First-principles data

Compound	Space group	Case	Method	Remark	Result
beta-Ga2O3	C2/m	Li on Ga's site next to S on O's site, charge -2, on the O site with 3 Ga at 1.84 to 1.94 Å and the Ga site with 4 O at 1.84 to 1.87 Å	r2SCAN	such values missed their lab check, which had only other elements	Ga 2p binding-energy shift from the defect-free crystal in the initial-state approximation (average of 2 atoms 2.9 Å from the defect center) -0.51 eV; Ga 2p binding-energy shift from the defect-free crystal in the initial-state approximation (average of 2 atoms 3.0 Å from the defect center) -0.94 eV; Ga 2p binding-energy shift from the defect-free crystal in the initial-state approximation (average of 2 atoms 3.7 Å from the defect center) -0.56 eV; Ga 2p binding-energy shift from the defect-free crystal in the initial-state approximation (average of 2 atoms 3.8 Å from the defect center) -0.81 eV
wurtzite GaN	P63mc	Al on Ga's site next to Be on Ga's site, charge -1	r2SCAN	such values missed their lab check, which had only other elements	Ga 2p binding-energy shift from the defect-free crystal in the initial-state approximation (average of 4 atoms 2.7 Å from the defect center) -0.45 eV; initial-state Ga 2p BE shift vs. pristine bulk (one atom, 3.5 Å from defect center) -0.44 eV; initial-state Ga 2p BE shift vs. pristine bulk (one atom, 3.9 Å from defect center) -0.44 eV; initial-state Ga 2p BE shift vs. pristine bulk (one atom, 4.5 Å from defect center) -0.42 eV